DFT results

| compound | space group | method | result |
|---|---|---|---|
| (21-30)-oriented wurtzite GaN surface | - | r2SCAN | specific surface energy 1.96 J/m^2 |
| tetragonal Li-Hf-Pd-Ag compound Li2HfPd2Ag | P4/mmm | r2SCAN | bulk modulus K 90 GPa |